PBEsol gives Sn3SSe2 in I4/mmm (lattice fixed to that of Pb3SSe2) a mean nearest-neighbour distance of 2.970 Å and an avg. NN distance at the Sn site (6 neighbors) of 3.019 Å.
PBEsol predicts that Co3NiGe2Si2 in Pm (lattice fixed to that of Pt3NiGe2Si2) has a mean nearest-neighbour distance of 2.391 Å and an avg. NN distance at the Co site (10 neighbors) of 2.661 Å.
r2SCAN predicts that MgRh6P4 in P-6m2 (+2% (0001) biaxial strain, out-of-plane dimension fixed) has a mean nearest-neighbour distance of 2.447 Å, a minimum first-shell distance around Mg of 2.910 Å and a maximum first-shell Mg–neighbour separation r_max of 2.964 Å.
PBE gives a sheet of HfS2 (+2% uniaxial strain along a shortest lattice vector) a mean nearest-neighbour distance of 2.550 Å, a vertical distance between the top and bottom atoms of 2.863 Å, a minimum first-shell distance around Hf of 2.550 Å, a maximum first-shell Hf–neighbour separation r_max of 2.569 Å and an in-plane strain perpendicular to the loading direction of -0.377 %.